DFT results

B2GP-PLYP-D3(BJ)//ωB97X-D3(BJ) predicts that gaseous NiH(dmap)⁺ (doublet, cation of: (1-dimethylamino-2-propoxo)hydridonickel) (remark: spin-contaminated) has an electronic energy of the quartet relative to the doublet of 0.38 eV.

RPBE//rev-vdW-DF2 predicts that the reaction Mo(N(CH3)2)* → Mo* + N(CH3)2* on Si-terminated tetragonal MoSi2(112) (remark: the saddle has no imaginary mode on a rigid slab; the barrier may be too low, as DFT didn't follow the whole path) has an activation barrier from the adsorbed reactant of 1.01 eV.

PBE0-D3(BJ)//ωB97X-D3(BJ) gives dissociative electron attachment to gas-phase FeO(OH)2 yielding Fe(OH)2⁻ + O (remark: not checked against measurements) a thermochemical threshold energy at 0 K of 1.80 eV.

scalar-relativistic r2SCAN predicts that an isolated neutral Ca–Ba atom pair (in the lowest electronic state located) (remark: the basis may hold a barely bound electron too tightly) has an energy of the next electron configuration found above the lowest (0.6 Å apart) of 0.38 eV.

HSE06 on r2SCAN geometries predicts that GaAs (F-43m) with Ge replacing 3.12% of the As atoms (6.9×10²⁰ cm⁻³) (without spin-orbit coupling, periodic arrangement of neutral dopant atoms, undoped bulk r2SCAN cell dimensions) (remark: not checked against measurements) has a Fermi level below the valence band edge (undoped host with as many holes in jellium) of 0.232 eV.

rev-vdW-DF2 predicts that Ta(HF)NF3(ads) on nitrogen-terminated ε-TaN(10-11) (remark: this method missed its lab check; some starts fell apart, so it may be short-lived) has a formation energy (against Ta(s), HF(g), NH3(g) and H2(g)) of -7.38 eV.

r2SCAN+rVV10 gives polar orthorhombic (Pca21) ZrO2 with Sc on 6.25% of the cation sites and Ta on 6.25% of the cation sites (no applied stress, Zr28Sc2Ta2O64 quasirandom supercell (one configuration), homogeneous reversal via polar-spacer layer interchange) a mean travel of the anions relative to the cations of 0.572 Å and an effective charge of an anion over its travel of -1.97 e.

r2SCAN+rVV10 predicts that a free-standing (110) film of 8 cation layers cut from monoclinic (P21/c) ZrO2 (with 2 × (O replaced by 2 F) on each face per 39 Å² cell) (remark: not checked against measurements) has a surface stress along the cell's 5.29 Å edge (positive if tensile) of -0.05 N/m, a surface stress perpendicular to the cell's 5.29 Å edge (positive if tensile) of -0.54 N/m and a magnitude of the shear surface stress along the cell's 5.29 Å edge of 0.09 N/m.

RPBE gives Re migration by the vacancy mechanism in fcc Ir in Fm-3m (path: the lowest for long-range travel, on Ir's site, paired with a vacancy of Ir) (remark: a rival form or path lies close; the same calculation in PBEsol missed its lab check) a lowest principal value of the saddle's elastic dipole less the ground state's orientation average (positive if it expands the crystal) of 0.1 eV, a middle principal value of the saddle's elastic dipole less the ground state's orientation average (positive if it expands the crystal) of 5.3 eV and a highest principal value of the saddle's elastic dipole less the ground state's orientation average (positive if it expands the crystal) of 19.0 eV.

ωB97M-V/SMD//B3LYP-D4 gives H3PO4 attack on an In(OH)2(H2O)-NHIn(OH)2(H2O) cluster representing InN with In–N bond rupture in aqueous medium (3 additional explicit waters, etchant concentration 1 mol/L, via initial coordination of the entering group to the metal) (remark: this method missed its lab check; the change with temperature is unreliable; the metal has fewer neighbors than in many solids, so may react far more easily than its film; the metal may hold too few waters; ωB97M-V's barriers on metals are below measured ones; forms with a further bridge, which can be much lower, were left out) a Gibbs energy barrier at 80 °C (largest rise from the reactants or any minimum reached first) of 82.7 kJ/mol, a log10 of the Eyring rate per bond in s⁻¹ (80 °C, 1 mol/L of etchant) of 0.6, a Gibbs energy barrier at 160 °C (largest rise from the reactants or any minimum reached first) of 84.0 kJ/mol and a log10 of the Eyring rate per bond in s⁻¹ (160 °C, 1 mol/L of etchant) of 2.8.

r2SCAN+rVV10 gives an antiparallel bilayer of CdI2-type CaCl2 on InSe in AbbA CbA stacking (stacking written from the bottom layer up, anion sites capitalized, lattice mismatch fully accommodated by strain) (remark: not checked against measurements) a valence band maximum relative to the vacuum above (at 0.22 of the way from Γ to K) of -6.102 eV, a share of the valence band maximum on layer 1 from the bottom of 97 %, a share of the valence band maximum on layer 2 from the bottom of 3 %, a conduction band minimum relative to the vacuum above (at Γ) of -4.149 eV, a share of the conduction band minimum on layer 1 from the bottom of 98 % and a share of the conduction band minimum on layer 2 from the bottom of 2 %.

r²SCAN gives the Si_{Hf}-Li_{i} complex in m-HfO2 (defect charge -1, C1 point symmetry) a mean distance from Si to 2 O neighbours (for the defect's Si) of 1.703 Å, a mean distance from Li to 2 O neighbours (for the defect's Li) of 1.947 Å and a net spin moment of 0 μB.